Calculated properties

Within r²SCAN, SrMg3Pd (P21/m) is found to have a σ_abs/V for a small spherical nanoparticle in water at λ = 400–700 nm of 30 μm²/μm³ and a σ_abs/V for a small spherical nanoparticle in water at λ = 700–1350 nm of 3.1 μm²/μm³.
Within r²SCAN, WMo2Ga8 (C2/m) is found to have a n(W 5d) per atom summed over filled states of 5.3, a barycentre of the filled part of the W 5d band referenced to the Fermi energy of -2.61 eV, a n(Mo 4d) per atom summed over filled states of 5.6, a barycentre of the filled part of the Mo 4d band referenced to the Fermi energy of -2.10 eV, a n(Ga 4s) per atom summed over filled states of 1.0 and a barycentre of the filled part of the Ga 4s band referenced to the Fermi energy of -6.86 eV.
Rb3Sc2TiTe6 (C2/m) was studied in HSE, where its calculated bandgap equals 1.42 eV.
Within r²SCAN, Na2CaCdF6 (P21/c) is found to have a mean Bader charge on sodium atoms of 0.91 e, a mean Bader charge on calcium atoms of 1.67 e, a mean Bader charge on cadmium atoms of 1.49 e and a mean Bader charge on fluorine atoms of -0.83 e.
Cs4RbCa3Br12 (Im-3m) was studied in r²SCAN+rVV10, where its CIELAB lightness L* equals 31, its CIELAB red-green coordinate a* equals 0.00, its b* coordinate in CIELAB colour space equals -2 and its C* equals 2.
TiCoP (Pnma) was studied in r²SCAN, where its reflectivity at 450 nm equals 53 %, its reflectivity at 550 nm equals 50 %, its reflectivity at 633 nm equals 56 % and its reflectivity at 650 nm equals 56 %.
Within r²SCAN, LiMgHgF6 (C2/c) is found to have a shortest Li–F distance of 1.89 Å, a shortest Mg–F distance of 1.92 Å and a shortest Hg–F distance of 2.10 Å.
LiZnSb (F-43m) was studied in r²SCAN, where its E above hull equals 10 meV per atom, its cohesive energy Ec equals 2.31 eV per atom, its calculated density equals 5.05 g/cm^3 and its ΔHf (incl. SOC) equals -0.445 eV per atom. As measured, LiZnSb (GaGeLi type, P63mc) has a density of 5.222 g/cm³.
Within r²SCAN, SrMg3Au (P21/m) is found to have an average QTAIM atomic volume of Sr of 21.1 Å3, an average QTAIM atomic volume of Mg of 20.0 Å3 and an average QTAIM atomic volume of Au of 47.0 Å3.
Within r²SCAN, PrRhIn5 (P4/mmm) is found to have a n(In 5p) per atom summed over filled states of 1.9 and a barycentre of the filled part of the In 5p band referenced to the Fermi energy of -3.16 eV.
Rh8Pd (I4/mmm) was studied in r²SCAN, where its real part of the dielectric function at 633 nm equals -38 and its absorptive part ε2 of the complex permittivity for 633 nm light equals 30.
Ag14AuSn (Amm2) was studied in r²SCAN, where its n(Ag 4d) per atom summed over filled states equals 9.9, its barycentre of the filled part of the Ag 4d band referenced to the Fermi energy equals -4.82 eV, its n(Au 5d) per atom summed over filled states equals 9.8, its barycentre of the filled part of the Au 5d band referenced to the Fermi energy equals -4.60 eV, its n(Sn 5s) per atom summed over filled states equals 1.6 and its barycentre of the filled part of the Sn 5s band referenced to the Fermi energy equals -7.66 eV.
La2Ag4Zn3Ga (P-4m2) was studied in r²SCAN, where its mean atomic volume equals 21.1 Å³/atom.
Within r²SCAN, La2CuZn16 (R3m) is found to have a CIELAB lightness L* of 85, a CIELAB red-green coordinate a* of -2, a b* coordinate in CIELAB colour space of -2 and a C* of 2.
CePS (Pnma) was studied in r²SCAN, where its P–P nearest-neighbor distance equals 2.23 Å and its shortest Ce–S distance equals 2.85 Å.
Within r²SCAN, CaPdIO6 (P-31c) is found to have an effective mass of electrons of 5.90 m₀.
Within r²SCAN, La3Ni4Sn4 (Immm) is found to have an average QTAIM atomic volume of La of 23.4 Å3, an average QTAIM atomic volume of Ni of 18.5 Å3 and an average QTAIM atomic volume of Sn of 26.6 Å3.
Within r²SCAN shifted to the HSE06 gap, wöhlerite (Na2Ca4ZrNbSi4O17F) is found to have a threshold energy for direct absorption of 1 per micrometer of 6.02 eV, a calculated excess of the optical onset over the energy gap of 0.29 eV, a threshold energy for direct absorption of 10 per micrometer of 6.37 eV, a 589 nm absorption coefficient due to k-conserving transitions of 0.00 per μm and an ideal solar conversion efficiency of a 0.5 micron thick PV cell without phonon-assisted absorption of 0.0 %.
Within r²SCAN, Hf2FeIr (P4/mmm) is found to have a magnetization of 0.17 T and a spin polarisation P(EF) of 60 %.
Within r²SCAN, ErNiO3 (P21/c) is found to have a mean-field transition temperature TMF without 4f moments of 319 K and a total magnon bandwidth W_mag of 861 meV.
Within r²SCAN, SrCoRhGe2 (I-4m2) is found to have a ΔHf of -0.58 eV per atom.
Sr2MnNbO6 (I4/m) was studied in r²SCAN+U, where its shortest Mn–O distance equals 1.89 Å, its shortest Nb–O distance equals 1.97 Å and its shortest Sr–O distance equals 2.61 Å.
YAcFe2O6 (Cm) was studied in r²SCAN+U, where its magnetic moment per atom equals 0.00 μB/atom.
La3GaO6 (Cmc21) was studied in r²SCAN, where its energy separation between the two highest valence bands equals 0.01 eV.